Calculated properties

At the PBEsol level, orthorhombic Ta2O5(010) (Pmmn, no. 59) (thickness t = 13.1 Å) (remark: doubtful: it includes the strain energy of another functional's geometry) shows a surface energy of 0.88 J/m².

At the revPBE level, a bromine substitutional on sulfur (site 3 of 3) in 6H-ZnS (with 16.7% bromine) (remark: doubtful) shows a total magnetic moment per cell of 0.225 μ_B and a maximum site-projected spin moment of 0.065 μ_B.

According to r2SCAN+SOC, a carbon substitutional on nitrogen in hexagonal ordered W0.5Mo0.5N (P63/mmc, no. 194) (on 1 of 16 sublattice sites) has an electronic density of states near the Fermi level (within about 0.4 eV) of 0.361 states/eV per atom.

At the revPBE level, MoCoSi (Pnma) (remark: doubtful: it includes the strain energy of another functional's geometry) shows a formation energy per atom of -0.45 eV/atom.